DFT results

1. SrFePdP [P4/nmm]: DFT (r2SCAN) Fermi-level density of states 0.33 per eV per atom
2. hexagonal Al₅Rh₂ [P6₃/mmc, #194]: DFT (r2SCAN) Fermi-level density of states 0.085 per eV per atom
3. Sc7Hf [Fm-3m]: DFT (r2SCAN) Fermi-level density of states 1.54 per eV per atom
4. TaNi2Zn [Fm-3m]: DFT (r2SCAN) Fermi-level density of states 0.81 per eV per atom
5. tetragonal Pt₃RhSr₂As₄ [P4̄m2, #115]: DFT (r2SCAN) Fermi-level density of states 0.59 per eV per atom
6. hexagonal ZnAu₃Cu₃ [P6₃/m, #176]: DFT (r2SCAN) Fermi-level density of states 0.26 per eV per atom
7. rhombohedral Co₉Cr₂Ti [R3m, #160]: DFT (r2SCAN) Fermi-level density of states 0.78 per eV per atom
8. tetragonal Ga₂ZnFeBa [P4/mmm, #123]: DFT (r2SCAN) Fermi-level density of states 0.14 per eV per atom
9. orthorhombic WNbB₂ [Amm2, #38]: DFT (r2SCAN) Fermi-level density of states 0.36 per eV per atom
10. monoclinic In₃AuLa₃ [C2/m, #12]: DFT (r2SCAN) Fermi-level density of states 0.61 per eV per atom
11. monoclinic GaCu₁₁La [C2/m, #12]: DFT (r2SCAN) Fermi-level density of states 0.33 per eV per atom
12. La3PdN [P2/m]: r2SCAN+rVV10 Fermi-level density of states 0.51 per eV per atom
13. hexagonal Fe₃MgB₂ [P6₄22, #181]: DFT (r2SCAN) Fermi-level density of states 0.39 per eV per atom
14. Sc2TiCo2 [C2/c]: DFT (r2SCAN) Fermi-level density of states 0.88 per eV per atom
15. orthorhombic Al₄IrSr [Cmcm, #63]: DFT (r2SCAN) Fermi-level density of states 0.39 per eV per atom
16. monoclinic Hf₄CN₂ [C2/m, #12]: DFT (r2SCAN) Fermi-level density of states 0.25 per eV per atom